Computed values

1. BaRuIrAs2 in I-4m2, No. 119: rev-vdW-DF2 volume 21 Å³/atom
2. Ba2MgSe2Cl2 in I4/mmm, No. 139: PBEsol volume 30 Å³/atom
3. BaAu2GaGe in I-4m2, No. 119, (110) plane strained biaxially by -2.25%: mBEEF volume 22 Å³/atom
4. ZrRh2Cu in P4/mmm: HSE06 volume 15 Å³/atom